Computed values

| Compound | Space group | Method | Nearest neighbours (Ca–Te) [Å] | Nearest neighbours (La–Te) [Å] |
|---|---|---|---|---|
| CaLa2Te3 | P-3m1, No. 164 | r2SCAN+rVV10 | 3.17 | 3.18 |